With DFT-PBEsol, we obtain for the (0001) surface of RhPt2Ga2 (P-3m1) (10.4 Å film) a surface energy of 1.52 J/m².
With MS0, we obtain for the Ni3Ir8(100) surface (C2/m) (8.1 Å thick layer) a density of states within about 0.2 eV of the Fermi level of 1.357 states/eV per atom.
Calculations on Re substituting for Nb (12-fold site) in Nb5Te4 (I4/m) (1 in 25) with r2SCAN+D3(BJ)-ATM yield a density of states within about 0.4 eV of the Fermi level of 0.491 states/eV per atom.
Calculations on a substitutional sulfur impurity at the selenium site (4-fold site) in CuMgBaSe3 (Cmcm) (1 in every 18 substituted) with DFT (r2SCAN) yield a lattice constant a of 4.104 Å, a lattice constant b of 13.52 Å, a lattice constant c of 10.39 Å, a mean distance from the doped site to its 4 nearest neighbours of 2.459 Å and a change in volume per atom of -0.857 %.
Calculations on the ZrNH(110) surface (F-43m) (5.3 Å thick layer) with HISS yield a computed band gap of 2.44 eV.
Calculations on the (100) surface of RbLi2F3 (I4/mmm) (9.6 Å film) with DFT-PBEsol yield a surface energy of 0.41 J/m².
Calculations on Sn3ZrSe8 (P2/m) with rVV10 yield a density of states within about 0.4 eV of the Fermi level of 0.281 states/eV per atom.
Calculations on CoIr (P-3m1) with DFT-PBEsol yield a lattice constant a of 2.644 Å, a lattice constant c of 8.256 Å, a density of 16.69 g/cm³, a mean distance to the nearest neighbour of 2.492 Å and a shortest distance between two atoms of 2.418 Å.
Calculations on BiRh2MgO6 (R3) with DFT (r2SCAN) yield a lattice constant a of 5.400 Å and a lattice constant c of 13.56 Å.
With BEEF-vdW, we obtain for the SnGaZnSb3(100) surface (Imm2) (8.8 Å thick layer) a work function of 4.73 eV.
With HSEsol, we obtain for the SnTi3(110) surface (Cmcm) (15.0 Å thick layer) a computed band gap of 0.00 eV.
With DFT (r2SCAN), we obtain for Ta substituting for Y (13-fold site) in Y4Ir3Au (P4/mmm) (25% Ta) a lattice constant a of 3.340 Å, a lattice constant c of 14.28 Å, a mean distance from the doped site to its 13 nearest neighbours of 3.001 Å and a change in volume per atom of -3.885 %.
With DFT-PBEsol, we obtain for Ru substituting for Lu in LuVO4 (C2/c) (1 in 4) (remark: doubtful: differences from other cells or methods may come from unequal k-meshes, smearings or other settings) a largest spin moment on one atom of 0.651 μB.
Calculations on a 2D sheet of SnVSe4 (C2/m) (2-layer-thick film) with r2SCAN+D3(BJ) yield a mean distance to the nearest neighbour of 2.559 Å, a height between the outermost atoms of 9.434 Å and a mean spacing of the layers of 6.117 Å.
Calculations on the ZnAcPO(100) surface (P4/nmm) (10.2 Å thick layer) with DFT-PBEsol yield a computed band gap of 0.91 eV.
With DFT-PBEsol, we obtain for a neutral titanium-on-ruthenium antisite defect in RuTiO3 (R-3) (supercell size: 40 atoms, reference: pure elements) a formation energy of -5.60 eV.